Simulation summary

We ran GGA-PBEsol on vanadium at the Mo position (site 1 of 4) in tetragonal TaMo3 (space group P4/mmm) (substitution level 1/24) and found that its energy of substitution is 0.27 eV.